Simulation summary

We ran DFT-r2SCAN on a (111) slab of Al11As7Te6 [#216] (remark: may be polar) and found that its specific surface energy is 0.84 J m⁻². When a (10-10) slab of Co9WTi2 [#164] is calculated with DFT-r2SCAN, the specific surface energy is 2.67 J m⁻². When a (102) slab of CuCaLiGeSe4 [#82] is calculated with DFT-r2SCAN, the specific surface energy is 0.41 J m⁻². We ran r2SCAN+rVV10 on a (21-34) slab of LiGeTe2 [#166] and found that its specific surface energy is 0.39 J m⁻². We ran DFT-r2SCAN on a (01-11) slab of Mn6Nb3ZrSi2 [#156] and found that its specific surface energy is 2.31 J m⁻². We ran DFT-r2SCAN on a (111) slab of Cu8TbK5F32 [#89] and found that its specific surface energy is 0.27 J m⁻². When a (001) slab of HfCuCsS3 [#11] is calculated with DFT-r2SCAN, the specific surface energy is 0.37 J m⁻². When a (100) slab of Fe9Si [#88] is calculated with DFT-r2SCAN, the specific surface energy is 2.39 J m⁻². When a (100) slab of Al4Cr4V3Nb [#99] is calculated with DFT-r2SCAN, the specific surface energy is 1.99 J m⁻². When a (021) slab of B4C [#36] is calculated with DFT-r2SCAN (remark: may be polar), the specific surface energy is 3.22 J m⁻². When a (01-18) slab of BiSbS3 [#160] is calculated with r2SCAN+rVV10, the specific surface energy is 0.31 J m⁻². We ran DFT-r2SCAN on a (013) slab of MnHfAs [#62] and found that its specific surface energy is 1.64 J m⁻². When a (001) slab of AlCoMn2C [#123] is calculated with DFT-r2SCAN, the specific surface energy is 1.79 J m⁻². When a (10-10) slab of V2P [#189] is calculated with DFT-r2SCAN, the specific surface energy is 2.26 J m⁻². When a (111) slab of GaGe14Sb [#216] is calculated with DFT-r2SCAN, the specific surface energy is 1.02 J m⁻². We ran DFT-r2SCAN on a (10-10) slab of Ta5CN4 [#187] and found that its specific surface energy is 3.04 J m⁻².